| formula | space group | method | remark | heat of formation [eV per atom] |
|---|---|---|---|---|
| Ca4Ir3RhAg2 | Cm, #8 | r²SCAN | - | -0.3 |
| PbGeP2 | I-42d, #122 | LDA | doubtful: it includes the strain energy of another functional's geometry | 0.1 |